Calculated properties

compound, space group, method, remark, net magnetic moment μ [μB/atom], expt.
IrP₂O₅, #15, r²SCAN+rVV10, the magnetic order is undecided, 0.00, -
SnSi₂O₅, #33, r²SCAN+rVV10, -, 0.00, -
ordered Sc₀.₂In₀.₈N, #87, r2SCAN meta-GGA, -, 0.00, -
TiBa₂F₆, #61, r²SCAN+U, -, 0.00, -
HfGdLiO₄, #129, r2SCAN meta-GGA, -, 0.00, -
Pd₁₃Te₃, #227, r2SCAN meta-GGA, -, 0.00, -
Sn₂WTi, #85, r2SCAN meta-GGA, -, 0.00, -
TiCrO₄, #14, r2SCAN meta-GGA, -, 0.33, -
Cu₄OI₂, #111, r²SCAN+rVV10, -, 0.00, -
Ru₂Zn₂O₅, #1, r2SCAN meta-GGA, -, 0.03, -
BiSn₂Al, #166, r²SCAN+rVV10, -, 0.00, -
ZrSc₂Y₂P₃, #19, r²SCAN+rVV10, -, 0.00, -
CrO₂, #59, r²SCAN+rVV10, -, 0.67, CrO2 (P42/mnm): saturation moment per atom = 0.69 μB (0 K)
InCuTe₂, #33, r²SCAN+rVV10, -, 0.00, -
AlMn₃MoAs₄, #6, r²SCAN+rVV10, the magnetic order is undecided, 1.20, -
Lu2RuO5, Cm, r2SCAN meta-GGA, the magnetic order is undecided, 0.01, -
AlSr₂SbO₅, #57, r2SCAN meta-GGA, -, 0.00, -
CoSrO₂F, #4, r²SCAN+U, -, 0.00, -
Hf₂CO₂, #2, r²SCAN+rVV10, -, 0.00, -
GaCrGeS5, P-1, r²SCAN+rVV10, the magnetic order is undecided, 0.38, -
Sc₃B, #47, r2SCAN meta-GGA, the magnetic order is undecided, 0.10, -
Li2Si3S, R3m, r2SCAN meta-GGA, -, 0.00, -
Cu3HfO5, P-1, r2SCAN meta-GGA, -, 0.00, -
AlGa₄Co, #140, r2SCAN meta-GGA, -, 0.00, -
Ca₂OCl₂, #166, r²SCAN+rVV10, -, 0.00, -
Mg₃B₆C₈, #173, r2SCAN meta-GGA, -, 0.00, -
CuFe₂Hf₅, #156, r2SCAN meta-GGA, the magnetic order is undecided, 0.45, -
Mn₅SiO₁₂, #2, r²SCAN+U, the magnetic order is undecided, 0.00, -
La2Mg3N4, I4/mmm, r2SCAN meta-GGA, -, 0.00, -
Fe₂AcGe₂, #12, r2SCAN meta-GGA, -, 0.00, -
Bi₂Ag₂O₃, #3, r²SCAN+rVV10, -, 0.00, -
GaBa₂Se₃, #4, r2SCAN meta-GGA, -, 0.00, -